{"formula": "amorphous In-Ga-Zn-O (In:Ga:Zn = 1:4:1)", "case": "O atom (bonded to 1 In and 3 Ga at 1.92 to 2.20 Å), defect-free, quenched sample 7", "xc": "HSE06 on r2SCAN geometries", "remark": "such values missed their lab check; a learned potential made the glass", "quadrupole coupling C_Q of ¹⁷O [MHz]": 2.66}
{"formula": "amorphous indium gallium oxide with an atomic In:Ga ratio of 1:5", "case": "O atom (bonded to 3 Ga; 3.16 Å from the defect) at an O vacancy holding two H (charge +2; as one H on metal and a hydroxyl; the missing O was bonded to 3 Ga; nearest metals Ga at 1.9 Å, Ga at 2.2 Å, Ga at 2.3 Å, In at 3.5 Å and Ga at 3.7 Å)", "xc": "DFT (r2SCAN)", "remark": "such values missed their lab check; a learned potential made the glass", "quadrupole coupling C_Q of ¹⁷O [MHz]": 5.57, "field-gradient asymmetry η": 0.71}
{"formula": "amorphous In-Ga-Zn-O (In:Ga:Zn = 3:2:1)", "case": "O atom (bonded to 1 In, 2 Ga and 1 Zn at 1.89 to 2.14 Å), defect-free, quenched sample 5", "xc": "DFT (r2SCAN)", "remark": "such values missed their lab check; a learned potential made the glass", "quadrupole coupling C_Q of ¹⁷O [MHz]": 2.83, "field-gradient asymmetry η": 0.58}
{"formula": "amorphous In-Ga-Zn-O (In:Ga:Zn = 2:3:1)", "case": "O atom (bonded to 1 In and 2 Ga; 2.45 Å from the defect) at interstitial H (charge +1; as a hydroxyl; nearest metals Zn at 2.3 Å, Zn at 2.4 Å, Ga at 2.4 Å, Ga at 2.5 Å and In at 3.0 Å)", "xc": "LAK on r2SCAN geometries", "remark": "such values missed their lab check; a learned potential made the glass", "quadrupole coupling C_Q of ¹⁷O [MHz]": 3.72}
{"formula": "amorphous Ga-Zn oxide (Ga:Zn = 1:1)", "case": "O atom (bonded to 3 Ga; 3.05 Å from the defect) at an O vacancy holding one H (charge +1; as H on metal; the missing O was bonded to 3 Ga; nearest metals Ga at 1.9 Å, Ga at 2.4 Å, Ga at 2.8 Å, Zn at 2.9 Å and Zn at 3.4 Å)", "xc": "LAK on r2SCAN geometries", "remark": "such values missed their lab check; a learned potential made the glass", "quadrupole coupling C_Q of ¹⁷O [MHz]": 4.77}
{"formula": "amorphous In-Zn oxide (In:Zn = 1:5)", "case": "O atom (bonded to 4 Zn; 3.71 Å from the defect) at interstitial H (charge -1; as a hydroxyl; nearest metals Zn at 2.3 Å, Zn at 2.3 Å, Zn at 2.5 Å, Zn at 2.5 Å and In at 2.6 Å)", "xc": "DFT (r2SCAN)", "remark": "such values missed their lab check; a learned potential made the glass; it may ionize in a larger cell; metals trap two of the electrons, and in HSE06 such forms are almost never as stable as charge +1", "quadrupole coupling C_Q of ¹⁷O [MHz]": 1.72, "field-gradient asymmetry η": 0.36}
{"formula": "amorphous In-Ga-Zn-O (In:Ga:Zn = 2:1:2)", "case": "O atom (bonded to 2 In and 1 Ga; 3.55 Å from the defect) at interstitial H (charge +1; as a hydroxyl; nearest metals Ga at 2.5 Å, Ga at 2.5 Å, Zn at 2.6 Å, In at 2.7 Å and In at 2.7 Å)", "xc": "HSE06 on r2SCAN geometries", "remark": "such values missed their lab check; a learned potential made the glass; includes a lasting rearrangement of the glass", "quadrupole coupling C_Q of ¹⁷O [MHz]": 5.22}
{"formula": "Ga2O3 with an amorphous structure", "case": "O atom (bonded to 3 Ga at 1.85 to 1.96 Å), defect-free, quenched sample 5", "xc": "HSE06 on r2SCAN geometries", "remark": "such values missed their lab check; a learned potential made the glass", "quadrupole coupling C_Q of ¹⁷O [MHz]": 5.23}
{"formula": "amorphous indium gallium oxide with an atomic In:Ga ratio of 1:2", "case": "O atom (bonded to 1 In and 2 Ga; to 1 In and 3 Ga without the defect; 1.88 Å from the defect) at an O vacancy (charge +2; the missing O was bonded to 1 In and 2 Ga; nearest metals Ga at 2.0 Å, Ga at 2.3 Å, In at 2.5 Å, Ga at 2.9 Å and Ga at 3.1 Å)", "xc": "DFT (r2SCAN)", "remark": "such values missed their lab check; a learned potential made the glass", "quadrupole coupling C_Q of ¹⁷O [MHz]": 5.42, "field-gradient asymmetry η": 0.49}
{"formula": "amorphous gallium zinc oxide with an atomic Ga:Zn ratio of 1:5", "case": "O atom (bonded to 3 Zn; 3.26 Å from the defect) at an O vacancy holding one H (charge +1; as H on metal; the missing O was bonded to 5 Zn; nearest metals Zn at 1.9 Å, Zn at 2.3 Å, Zn at 2.3 Å, Zn at 2.4 Å and Zn at 2.7 Å)", "xc": "DFT (r2SCAN)", "remark": "such values missed their lab check; a learned potential made the glass", "quadrupole coupling C_Q of ¹⁷O [MHz]": 3.72, "field-gradient asymmetry η": 0.31}
{"formula": "amorphous In-Zn oxide (In:Zn = 1:1)", "case": "O atom (bonded to 1 In and 3 Zn at 1.93 to 2.15 Å), defect-free, quenched sample 7", "xc": "HSE06 on r2SCAN geometries", "remark": "such values missed their lab check; a learned potential made the glass", "quadrupole coupling C_Q of ¹⁷O [MHz]": -1.98}
{"formula": "amorphous indium zinc oxide with an atomic In:Zn ratio of 1:2", "case": "O atom (bonded to 1 In and 3 Zn; 3.00 Å from the defect) at an O vacancy holding two H (charge +2; as one H on metal and a hydroxyl; the missing O was bonded to 1 In and 3 Zn; nearest metals Zn at 1.9 Å, Zn at 2.0 Å, In at 2.2 Å, Zn at 2.2 Å and Zn at 2.8 Å)", "xc": "LAK on r2SCAN geometries", "remark": "such values missed their lab check; a learned potential made the glass", "quadrupole coupling C_Q of ¹⁷O [MHz]": -3.61}